Formula  Symmetry  Method  Theoretical largest E_g near the Fermi energy [eV]  Theoretical highest occupied to lowest unoccupied eigenvalue gap [eV]
ordered SnS0.5Se1.5  P2/m  DFT-HSE06  1.331  1.331